Computed values

crystal, space group, case, functional, vacancy-induced Δμ_tot [μB]
cesium arsenic bromide, P-3m1, neutral Br monovacancy (VBr), r2SCANh, 1
MnCo, Pm-3m, neutral Co monovacancy (VCo), DFT (r2SCAN), -1.1
Mn5Co6Ge, P-3m1, neutral Co vacancy, DFT (r2SCAN), 1.57
BiRhTe, P213, neutral Bi vacancy, r2SCAN+rVV10, 0.00
BaBi2O4, C2/m, neutral O monovacancy (VO), r2SCAN+rVV10, 0.00
ZrNbGa6, P4/mmm, neutral Nb vacancy, DFT (r2SCAN), 0.00
tetragonal PbTiO3, P4mm, neutral O vacancy, DFT (r2SCAN), 0.00
Nb2Ga3, Fdd2, neutral Nb monovacancy (VNb), DFT (r2SCAN), 0.00